Within LAK on r2SCAN geometries, the metal atom (of those within 4 Å) whose 1s level changes most at interstitial H (charge +1) in amorphous multicomponent oxide with In, Ga and Zn cations in a mole ratio of 1:1:2 (remark: such values missed their lab check, which had only other elements; a learned potential made the glass; some sites include a lasting rearrangement of the glass) is found to have an average magnitude of C_Q = e²qQ/h for ¹¹⁵In over 6 sites where the species is In of 188 MHz, a ¹¹⁵In nuclear quadrupole coupling constant C_Q (absolute value, minimum over 6 indium sites) of 98 MHz, a ¹¹⁵In nuclear quadrupole coupling constant C_Q (absolute value, maximum over 6 indium sites) of 334 MHz and a variability (1 SD) in the magnitude of the ¹¹⁵In QCC (C_Q) across 6 In-occupied sites of 90 MHz.